DFT results

Q: What does r²SCAN give for As at the Σ17 (530)[001] symmetric tilt grain boundary in bcc Mo (substituting for Mo 0.5 Å from the boundary plane, one solute atom per 0.87 nm²) (remark: this method missed its lab check)?
A: The energy of the segregated solute minus that of the solute on a substitutional site in bulk Mo is -1.03 eV.